| Crystal | Symmetry | Case | Theory | Remark | Result |
|---|---|---|---|---|---|
| thermal atomic layer deposition of iridium on the Ir(211) surface from Ir(EtCp)(cod) followed by H2O | - | doses: 10 Pa for 2 s then 100 Pa for 10 s, with 5 s purges, cod: 1,5-cyclooctadiene | a mean-field microkinetic model on optB88-vdW//rev-vdW-DF2 (worse than guessing on published processes) | this model missed its lab check; every site acts as a step edge in the model; the precursor already loosens a ligand as it lands; the model has no sink for the precursor's carbon, so any that stays limits growth; near this end, the cycles swing, perhaps falsely, and their mean is taken | onset temperature of the ALD window in a scan from 50 to 400 °C 375 °C |
| rock-salt MgO | - | B_Mg–F_O center, charge 0, Cs symmetry, atom: the defect's B, with 2 O and 3 Mg as neighbours | r2SCAN meta-GGA | - | largest principal self-force constant with all other atoms frozen 28.6 eV/Å²; second-largest eigenvalue of the single-atom Hessian (all other atoms frozen) 16.6 eV/Å²; on-site IFC (softest axis, other atoms fixed) 7.81 eV/Å² |
| fluorite CeO2 | - | Pd_i | r2SCAN meta-GGA | the spin is unsure; a lower state may be missing | on-site magnetic moment of Pd in the +3 charge state, integrated over the PAW sphere 0.46 μB; on-site magnetic moment of Pd in the +1 charge state, integrated over the PAW sphere 0.62 μB; on-site magnetic moment of Pd in the -1 charge state, integrated over the PAW sphere -0.04 μB |
| gaseous Si(OH)(OtBu)3 | - | name: tris(tert-butoxy)(hydroxy)silane | G0W0@ωB97X-D3(BJ)//ωB97X-D3(BJ) | - | EB of occupied level 13 (numbered from the HOMO, degenerate levels grouped) 14.2 eV; EB of occupied level 14 (numbered from the HOMO, degenerate levels grouped) 15.3 eV; EB of occupied level 15 (numbered from the HOMO, degenerate levels grouped) 15.6 eV; EB of occupied level 16 (numbered from the HOMO, degenerate levels grouped) 16.1 eV; EB of occupied level 17 (numbered from the HOMO, degenerate levels grouped) 16.6 eV; EB of occupied level 18 (numbered from the HOMO, degenerate levels grouped) 17.7 eV |
| Be/Hf co-doped zinc-blende AlN (12.5% Be and 12.5% Hf, as fractions of cation sites) | - | stress-free, one quasi-random Al36Be6Hf6N48 cell | r2SCAN meta-GGA | not checked against measurements | energy relative to the wurtzite phase 43.3 meV per formula unit |
| near-interface Si vacancy, HfO2/SiO2 on (001) Si0.75Ge0.25 strained to the Si lattice | - | 4.5 Å into the Si0.75Ge0.25 from interface 4, the lower (001) face of Si0.75Ge0.25 against SiO2, at a site bonded to 1 Ge + 3 Si | TASK | one site in one model; one charge is only metastable; includes a wider rearrangement of the stack; not converged with the cell's size; the same calculation in HSE06 missed its lab check | thermodynamic charge-state transition energy (+2/+1) from the valence band top of Si0.75Ge0.25 -0.50 eV; thermodynamic charge-state transition energy (+1/0) from the valence band top of Si0.75Ge0.25 -0.20 eV |
| pre-reaction complex of the gas-phase ligand exchange TiH3Br + AlH3 → TiH4 + AlH2Br | - | singlet | PBE0-D3(BJ)//ωB97X-D3(BJ) | not checked against measurements | enthalpy relative to the separated reactants at 298 K -195.6 kJ mol⁻¹ |
| monoclinic ZrO2 | - | Fe_Zr, charge -2, spin 2, about C1 symmetry, nucleus: Zr with 7 O at 1.96 to 2.34 Å, 3.87 Å from the atom with the most spin | PBEsol on HSE06 geometries | - | spin density integrated over the atom's Voronoi cell 0.005 electrons |
| β-Si3N4 (0001) with surface densities of 6.0 nm⁻² for OH and 6.0 nm⁻² for NH | - | N atom (in C11H24HfN3; bonded to 2 C and Hf; N-C 1.45 Å, N-Hf 2.12 Å) of reacted HfCp(NMe2)3 (turned into C11H24HfN3 (with H from the slab, on O)), coverage 0.67 per nm² | HSE06 ΔSCF on r²SCAN+rVV10 geometries | not checked against measurements; the surface is metastable, as it has a lower form; other products may be lower | core-level shift of N 1s, referenced to N bonded to 2 C and Hf in isolated HfCp(NMe2)3, mean of 3 such atoms -0.34 eV |
| 8-formula-unit SrZrO3 perovskite supercell with 4 Hf substituted for Zr | - | one quasi-random cell, stress-free, space group P-1, pseudocubic axes a ≤ b ≤ c, single domain at 0 K and fixed strain | DFT-LDA | not checked against measurements | large-signal permittivity along a over ±1 MV/cm 32.1; induced polarization P_ind (1 MV/cm, E ∥ a) 2.76 μC cm⁻²; energy storage density at 1 MV/cm along the a axis 1.38 J/cm³ |
| amorphous In-Ga-O with In:Ga = 1:2 | - | O atom (bonded to 1 In and 2 Ga; 2.95 Å from the defect) at an O vacancy holding one H (charge +1; as H on metal; the missing O was bonded to 1 In and 3 Ga; nearest metals Ga at 1.9 Å, Ga at 1.9 Å, Ga at 2.4 Å, In at 2.7 Å and Ga at 3.2 Å) | r2SCAN meta-GGA | not checked against measurements; a learned potential made the glass; without the cell's charged background, about 0.2 eV higher per unit of positive charge; with the core hole its sign may differ | initial-state O 1s core-level shift (CLS) from the mean O binding energy in the defect-free film -0.14 eV; initial-state ΔBE(O 1s) vs. the same atom without the defect 0.10 eV |
| amorphous Ga-Zn oxide (Ga:Zn = 2:1) | - | Ga atom (with a share of the trapped electrons; neighbours O at 1.91, 1.93 and 1.94 Å; nearest metal Ga at 2.65 Å; 1.49 Å from the defect) at an O vacancy (charge 0; the missing O was bonded to 2 Ga and 1 Zn; nearest metals Ga at 1.4 Å, Ga at 1.5 Å, Zn at 2.1 Å, Zn at 3.1 Å and Ga at 3.1 Å) | r2SCAN meta-GGA | not checked against measurements; a learned potential made the glass; with the core hole its sign may differ | initial-state Ga 1s core-level shift (CLS) from the mean Ga binding energy in the defect-free film 0.45 eV; initial-state ΔBE(Ga 1s) vs. the same atom without the defect 0.11 eV |
| the reaction Mo((CH3)3CN)2(N(CH3)2)2* → Mo((CH3)3CN)2(N(CH3)2)* + N(CH3)2* on Mo(110) precovered with 11.4 Si per nm² | - | 1.75 nm² cell | rev-vdW-DF2 | this method missed its lab check on clean surfaces' barriers; the surface itself rearranges | Ea from the adsorbed reactant 0.73 eV; Ea,app (from the gas-phase reactant) -1.86 eV; ETS(covered) − ETS(clean), both relative to the gas phase 2.11 eV |
| wurtzite ZnO | P6_3mc | Ag_Zn–Li_i center, charge 0, Cs symmetry, local vibrational mode: the 3rd highest of 6, in a phonon gap | RPBE at r²SCAN's lattice | its lab check passed, but had no case like this | harm. freq. 361 cm⁻¹ |
| zinc diffusion along the (11-21)[1-100] symmetric tilt grain boundary in hexagonal close-packed ruthenium | - | - | r2SCAN meta-GGA | this method missed its lab check | E_seg relative to the most stable bulk Ru site (negative = bound) -0.60 eV |
| thermal ALD TiSi2 (substrate: C49-TiSi2(021) with a < c < b, termination: Si, pulse order: TiF4, SiH3Cl) | - | doses: 10 Pa for 2 s then 100 Pa for 10 s, with 5 s purges | a mean-field microkinetic model on optB88-vdW//rev-vdW-DF2 (worse than guessing on published processes) | this model missed its lab check; some by-products' volatility is assumed; saturation is unsure, as dense layers rebuild the surface; a dose's limit may be the assumed depth at some temperatures | onset temperature of the ALD window in a scan from 50 to 400 °C 200 °C; highest temperature of the ALD window, scanned from 50 to 400 °C 400 °C |